Computed values

compound, system, functional, remark, result
"CoSi2(111) without adsorbates, its outer trilayer consisting of one Co plane between two Si planes", "Pt atom (bonded to 8 C) of intact adsorbed Pt(MeCp)Me3, coverage 0.91 per nm²", r2SCAN+rVV10, -, d_min(Pt–C) 2.05 angstrom; maximum Pt–C bond length 2.45 angstrom; vertical distance above the highest heavy atom of the adsorbate-free surface 4.5 angstrom
bare α-Al2O3(0001), "Pt atom (bonded to 8 C) of intact adsorbed Pt(MeCp)Me3, coverage 0.73 per nm²", r2SCAN+rVV10, -, d_min(Pt–C) 2.05 angstrom; maximum Pt–C bond length 2.39 angstrom; vertical distance above the highest heavy atom of the adsorbate-free surface 4.7 angstrom
bare TiSi2 (001) substrate (C54 phase), "Pt atom (bonded to 4 C, and to 2 Si of the surface) of intact adsorbed Pt(MeCp)Me3, coverage 0.64 per nm²", r2SCAN+rVV10, "the thin slab distorts; the surface is metastable, as it has a lower form; partly dissociated, with a bond stretched by over 18%; at best metastable, as a reacted form is lower", d_min(Pt–C) 2.10 angstrom; maximum Pt–C bond length 2.28 angstrom; shortest adsorbate–surface Pt–Si distance 2.41 angstrom; longest adsorbate–surface Pt–Si bond 2.42 angstrom; vertical distance above the highest heavy atom of the adsorbate-free surface 2.0 angstrom